Computed values

Cd3Hg3STe5 (Cm)
functional: r2SCAN meta-GGA
a-axis lattice constant: 16.95 Å
b-axis lattice constant: 4.574 Å
lattice parameter c: 10.85 Å

Sn6Ge3Si5 (P1)
functional: r2SCAN meta-GGA
a-axis lattice constant: 4.210 Å
b-axis lattice constant: 9.489 Å
lattice parameter c: 10.25 Å

intermetallic Ru3Ir5 (Amm2, orthorhombic), point defect Cu_Ru (site 1 of 3), 16.7% Cu
functional: r2SCAN meta-GGA
a-axis lattice constant: 4.342 Å
b-axis lattice constant: 5.451 Å
lattice parameter c: 9.424 Å
average distance from the impurity site to the 12 nearest atoms: 2.705 Å
volume change per atom: -0.629 %

In2SeS, sheet
functional: DFT (PBEsol)
a-axis lattice constant: 3.920 Å
vertical distance between the top and bottom atoms: 5.248 Å

WMoSe4 (tungsten molybdenum selenide) (P-6m2, hexagonal), point defect Bi_Mo, under +2.4% of biaxial strain in the (0001) plane, 1 in 4
functional: PBE+D3(BJ)
a-axis lattice constant: 3.358 Å
lattice parameter c: 12.69 Å
average distance from the impurity site to the 6 nearest atoms: 2.762 Å
volume change per atom: 0.320 %

ZnGeN2 (R3m, rhombohedral), under -0.8% of biaxial strain in the (0001) plane (on the ordered crystal's own axes)
functional: DFT (PBEsol)
a-axis lattice constant: 3.158 Å
lattice parameter c: 15.84 Å

Ga3AlSb4 (gallium aluminum antimonide) (R3m, rhombohedral)
functional: DFT-LDA
a-axis lattice constant: 4.300 Å
lattice parameter c: 42.04 Å

MoSi4C5 (P3m1, trigonal)
functional: r2SCAN meta-GGA
a-axis lattice constant: 3.094 Å
lattice parameter c: 13.11 Å